Computed values

[DD-PBE0 on HSE06 geometries] hexagonal gallium nitride, (Ca_Ga–Sc_Ga) defect complex, charge 0, spin 1/2, about C1 symmetry, nucleus: Ga with 4 N at 1.92 to 1.96 Å, 1.96 Å from the atom with the most spin, the higher in isotropic coupling's size of 2 such: ⁶⁹Ga quadrupolar coupling constant CQ = 20.7 MHz, ∫(ρ↑ − ρ↓) dV over the atom's Voronoi cell = -0.007 electrons